CdNa₂SiSe₄ (I-4) by r²SCAN -> average electron effective mass 0.25 mₑ
SnCu₂Au₂ (P4/mbm), neutral vacancy on the Au sublattice, 30-atom supercell by AM05 -> DOS within ~0.4 eV of EF 0.281 states/eV per atom
Ti₅Si₂Bi (Fmmm), Al substituting for Si, 1 of 8 replaced by GGA-PBEsol -> DOS within ~0.4 eV of EF 1.052 states/eV per atom
NbTaFeBa₃O₉ (P3m1) by GGA-PBEsol -> enthalpy of formation -2.81 eV per atom
TaVMo, (100) film, about 8 Å thick (on the ordered crystal's own axes), with Cr for the outermost V by GGA-PBEsol -> net spin moment 0.32 μB per atom
CoRu₂Sc₃ (P4/mmm), (1 0 1) face, 11.9 Å slab by GGA-PBEsol -> E_vac − EF 3.55 eV
Fe₃UB₂ (P6/mmm), neutral vacancy on the U sublattice, 36-atom supercell by DFT-LDA -> DOS within ~0.4 eV of EF 1.018 states/eV per atom, total magnetization of the cell 0.001 μB, largest atomic spin magnetic moment 0.000 μB
ZnV₂N (R-3m), (11-20) face, 8.6 Å slab by HSE -> calculated Eg 0.00 eV
L12 Ni3Fe (Pm-3m), Ta substituting for Ni, 1 in 24 by r²SCAN -> ΔE_sub 0.76 eV
Si₄C (C2/m), neutral vacancy on the C sublattice, supercell of 30 atoms, under silicon-rich conditions by HSE (remark: doubtful: it includes the strain energy of another functional's geometry) -> ΔEf 1.39 eV
Y5C (R-3m), neutral C vacancy, 24-atom cell by GGA-PBEsol -> DOS within ~0.4 eV of EF 1.293 states/eV per atom
VTaSi (P-62m) by GGA-PBEsol -> calculated Eg 0.00 eV